DFT results

DFT (LDA) run on TiO2/GeO2 superlattice (rutile phase, (001) stacking), 1 and 1 cation planes in turn, stress-free, space group Cmmm, the ideal rutile cell's axes a ≤ b, single domain at 0 K and fixed strain (remark: the same calculation in r2SCAN+rVV10 missed its lab check; undoped rutile TiO2 comes out much too soft) finished: dielectric constant κ normal to the layers, averaged over the field range ±1 MV/cm = 102, out-of-plane polarisation induced by a field of 1 MV/cm = 8.93 μC/cm², stored energy density U at 1 MV/cm along the stacking direction = 4.18 J/cm³
r2SCAN+rVV10 with PBEsol's Born charges and ε∞ run on anatase-phase TiO2 in which 1 In and 1 P replace Ti atoms in a cell of 8 formula units, most stable arrangement identified, unstressed, Cm (No. 8), ideal anatase frame with a ≤ b, mechanically clamped monodomain at 0 K (remark: this method missed its lab check; the cell is polar, so this may be a frozen ferroelectric's response) finished: dielectric constant along a between fields of ±1 MV/cm = 40.9, P_ind along a at 1 MV/cm = 3.53 μC/cm², capacitive energy density at an a-axis electric field of 1 MV/cm = 1.75 J/cm³
DFT-PBEsol run on rutile modification of TiO2, (001) film clamped to the lattice of WO2, space group I-4, the ideal rutile cell's axes a ≤ b, single domain at 0 K and fixed strain (remark: the same calculation in r2SCAN+rVV10 missed its lab check; undoped rutile TiO2 comes out much too soft) finished: out-of-plane dielectric constant between fields of ±1 MV/cm = 72.5, induced OOP polarization at a bias field of 1 MV/cm = 6.33 μC/cm², ESD (1 MV/cm, field normal to film) = 3.14 J/cm³
r2SCAN+rVV10 with PBEsol's Born charges and ε∞ run on TiO2 in its anatase form, epitaxial (112) film at +3% misfit strain, C2/c symmetry, undistorted anatase axes with a ≤ b, single-domain state at 0 K, strain held fixed (remark: this method missed its lab check) finished: out-of-plane dielectric constant between fields of ±1 MV/cm = 48.7, induced OOP polarization at a bias field of 1 MV/cm = 4.23 μC/cm², ESD (1 MV/cm, field normal to film) = 2.11 J/cm³
DFT (LDA) run on TiO2/HfO2 superlattice (rutile phase, (100) stacking), 1 and 1 cation planes in turn, stress-free, space group Cmm2, the ideal rutile cell's axes, single domain at 0 K and fixed strain (remark: the same calculation in r2SCAN+rVV10 missed its lab check; the cell is polar, so this may be a frozen ferroelectric's response; undoped rutile TiO2 comes out much too soft) finished: dielectric constant κ normal to the layers, averaged over the field range ±1 MV/cm = 37.6, out-of-plane polarisation induced by a field of 1 MV/cm = 3.24 μC/cm², stored energy density U at 1 MV/cm along the stacking direction = 1.62 J/cm³
r2SCAN+rVV10 with PBEsol's Born charges and ε∞ run on RP-phase Ba2HfO4, stress-free, space group I4/mmm, the ideal Ruddlesden-Popper cell's axes a ≤ b, single domain at 0 K and fixed strain (remark: not checked against measurements) finished: differential permittivity along b averaged over fields from −1 to +1 MV/cm = 31.5, P_ind along b at 1 MV/cm = 2.70 μC/cm², energy stored per unit volume in a 1 MV/cm field parallel to b = 1.35 J/cm³
r2SCAN+rVV10 with PBEsol's Born charges and ε∞ run on perovskite SrTiO3:Ca (4 Ca_Sr per 8 f.u.), one quasi-random cell, (110) film at -2% biaxial strain, space group Pm, pseudocubic axes a ≤ b, single domain at 0 K and fixed strain (remark: this method missed its lab check; the perovskite cell's tilts and polarity may come from its cation order; for one orientation of the dopants; the cell is polar, so this may be a frozen ferroelectric's response; omits the quantum motion that keeps real SrTiO3 non-polar) finished: out-of-plane dielectric constant between fields of ±1 MV/cm = 105, P_ind normal to the film (E = 1 MV/cm, stiffer sense) = 7.15 μC/cm², energy density ∫E dP on charging to 1 MV/cm in the stiffer of the two out-of-plane directions = 3.35 J/cm³
r2SCAN+rVV10 with PBEsol's Born charges and ε∞ run on rock-salt MgO with 2 Sr for Mg in 16 formula units, one quasi-random cell, stress-free, space group Fmmm, pseudocubic axes a ≤ b ≤ c, single domain at 0 K and fixed strain (remark: not checked against measurements; r2SCAN+rVV10 misses the rise in permittivity seen in real (Be,Mg)O films) finished: effective dielectric constant along the c axis over a ±1 MV/cm field range = 19.8, ΔPc at 1 MV/cm = 1.67 μC/cm², energy-storage density W at E = 1 MV/cm (E ∥ c) = 0.83 J/cm³
r2SCAN+rVV10 with PBEsol's Born charges and ε∞ run on Al-doped rutile TiO2 with 2 Al replacing Ti and 1 O vacancy per 24 formula units, lowest arrangement found, stress-free, space group Amm2, the ideal rutile cell's axes a ≤ b, single domain at 0 K and fixed strain (remark: this method missed its lab check; functionals disagree on whether it's polar; the cell is polar, so this may be a frozen ferroelectric's response; undoped rutile TiO2 comes out much too soft) finished: effective dielectric constant along the c axis over a ±1 MV/cm field range = 212, ΔPc at 1 MV/cm = 18.70 μC/cm², energy-storage density W at E = 1 MV/cm (E ∥ c) = 7.33 J/cm³
DFT (LDA) run on TiO2/ZrO2 superlattice (rutile phase, (110) stacking), 1 and 3 cation planes in turn, stress-free, space group Pm, the ideal rutile cell's axes a ≤ b, single domain at 0 K and fixed strain (remark: the same calculation in r2SCAN+rVV10 missed its lab check; the cell is polar, so this may be a frozen ferroelectric's response; undoped rutile TiO2 comes out much too soft) finished: dielectric constant κ normal to the layers, averaged over the field range ±1 MV/cm = 39.0, out-of-plane polarisation induced by a field of 1 MV/cm = 3.36 μC/cm², stored energy density U at 1 MV/cm along the stacking direction = 1.66 J/cm³
DFT-PBEsol run on defective SrTiO3 in the perovskite structure with 1 O vacancy and 1 Ti-site Zn per 4 f.u., minimum-energy arrangement among those tried, cell and ions relaxed to zero stress, Cm, pseudocubic directions a ≤ b ≤ c, single-domain state, fixed cell, 0 K (remark: the same calculation in r2SCAN+rVV10 missed its lab check; the cell is polar, so this may be a frozen ferroelectric's response; omits the quantum motion that keeps real SrTiO3 non-polar) finished: differential permittivity along b averaged over fields from −1 to +1 MV/cm = 113, P_ind along b at 1 MV/cm = 9.92 μC/cm², energy stored per unit volume in a 1 MV/cm field parallel to b = 4.47 J/cm³
DFT-PBEsol run on perovskite SrTiO3 with 1 Hf for Ti in 4 formula units, (001) film clamped to the lattice of LaNiO3, space group P4, pseudocubic axes a ≤ b, single domain at 0 K and fixed strain (remark: the same calculation in r2SCAN+rVV10 missed its lab check; for one orientation of the dopants; the cell is polar, so this may be a frozen ferroelectric's response; omits the quantum motion that keeps real SrTiO3 non-polar) finished: out-of-plane dielectric constant between fields of ±1 MV/cm = 42.0, P_ind normal to the film (E = 1 MV/cm, stiffer sense) = 3.43 μC/cm², energy density ∫E dP on charging to 1 MV/cm in the stiffer of the two out-of-plane directions = 1.67 J/cm³
DFT-PBEsol run on anatase TiO2/ZrO2 (001) superlattice, 1 and 1 cation planes in turn, stress-free, space group C2, the ideal anatase cell's axes a ≤ b, single domain at 0 K and fixed strain (remark: the same calculation in r2SCAN+rVV10 missed its lab check; the cell is polar, so this may be a frozen ferroelectric's response) finished: dielectric constant κ normal to the layers, averaged over the field range ±1 MV/cm = 27.6, out-of-plane polarisation induced by a field of 1 MV/cm = 2.35 μC/cm², stored energy density U at 1 MV/cm along the stacking direction = 1.18 J/cm³
r2SCAN+rVV10 with PBEsol's Born charges and ε∞ run on perovskite-phase BaTiO3, (110) film clamped to the lattice of SrRuO3, space group Amm2, pseudocubic axes a ≤ b, single domain at 0 K and fixed strain (remark: this method missed its lab check; the cell is polar, so this may be a frozen ferroelectric's response) finished: out-of-plane dielectric constant between fields of ±1 MV/cm = 35.8, P_ind normal to the film (E = 1 MV/cm, stiffer sense) = 2.88 μC/cm², energy density ∫E dP on charging to 1 MV/cm in the stiffer of the two out-of-plane directions = 1.41 J/cm³
r2SCAN+rVV10 with PBEsol's Born charges and ε∞ run on RP-phase Sr5Ti4O13, (001) film at -3% biaxial strain, space group Ccce, the ideal Ruddlesden-Popper cell's axes a ≤ b, single domain at 0 K and fixed strain (remark: this method missed its lab check) finished: out-of-plane dielectric constant between fields of ±1 MV/cm = 95.2, induced OOP polarization at a bias field of 1 MV/cm = 8.34 μC/cm², ESD (1 MV/cm, field normal to film) = 4.01 J/cm³
DFT-PBEsol run on anatase-phase TiO2 in which 2 Ga and 1 W replace Ti atoms in a cell of 16 formula units, lowest-energy configuration in the search, zero-stress geometry, symmetry P-4m2, a ≤ b along the parent anatase axes, single-domain crystal at constant strain, 0 K (remark: the same calculation in r2SCAN+rVV10 missed its lab check) finished: differential permittivity along b averaged over fields from −1 to +1 MV/cm = 51.2, P_ind along b at 1 MV/cm = 4.44 μC/cm², energy stored per unit volume in a 1 MV/cm field parallel to b = 2.20 J/cm³